Simulation summary

- Zn2SiO4-V in Imma, Ga substituting for Si, 1 in 4: PBEsol+D3(BJ) (remark: doubtful: it includes the strain energy of another functional's geometry) substitution energy 4.1 eV
- ordered ScTe₀.₅Se₀.₅(101̄0) slab in R3̄m, 11.4 Å thick film: DFT (PBEsol) density of states within about 0.2 eV of the Fermi level 0.740 states/eV per atom